First-principles data

* SrBa2O3 (P-3m1, no. 164): LDA bulk modulus 91 GPa
* Na2CsSb (Fm-3m, no. 225): SOGGA hole mass (harmonic mean over directions) 0.198 m_e, shear modulus (Hill average) 11.08 GPa, Young's modulus (Hill average) 27.97 GPa, elastic constant C11 39.78 GPa, elastic constant C12 9.54 GPa
* SnTi2Se6 (R-3): rSCAN (remark: doubtful: it includes the strain energy of another functional's geometry) energy of formation -0.9 eV/atom
* Ga2InPSb2 (P3m1, no. 156): HSE density of states within about 0.2 eV of the Fermi level 0.047 states/eV per atom